Simulation summary

When a Zn atom (bonded to 4 O; to 5 O without the defect; 2.49 Å from the defect) at an O vacancy holding one H (charge -1; as H on metal; the missing O was bonded to 1 In, 1 Ga and 2 Zn; nearest metals Ga at 1.7 Å, Zn at 1.9 Å, In at 2.4 Å, Zn at 2.5 Å and Ga at 3.5 Å) in a-InGaZnO$_4$ model prepared by cooling at 3 K/ps is calculated with HSE06 on r2SCAN geometries (remark: such values missed their lab check; a learned potential made the glass; it may ionize in a larger cell; metals trap two of the electrons, and in HSE06 such forms are almost never as stable as charge +1), the QCC C_Q for Zn-67 is -38.1 MHz.

When a Zn atom (bonded to 6 O; to 4 O without the defect; 3.70 Å from the defect) at an O vacancy (charge +2; the missing O was bonded to 1 In, 1 Ga and 1 Zn; nearest metals Zn at 1.7 Å, Ga at 2.0 Å, In at 2.3 Å, Ga at 2.6 Å and Ga at 2.8 Å) in amorphous multicomponent oxide with In, Ga and Zn cations in a mole ratio of 1:3:2 is calculated with r²SCAN (remark: such values missed their lab check; a learned potential made the glass), the QCC C_Q for Zn-67 is 22.7 MHz and the asymmetry parameter η of the electric field gradient tensor is 0.76.